Compound	Case	Theory	Remark	ΔE_V = E_V(Si) − E_V(a-SiO₂) [eV]	CBO, CBM of a-SiO₂ minus CBM of Si [eV]
a stack of SiO2 on Si(001) under 1.5% biaxial tension	interface 1	r2SCAN meta-GGA	one small model of the interface; the same calculation in HSE06 missed its lab check	2.94	2.92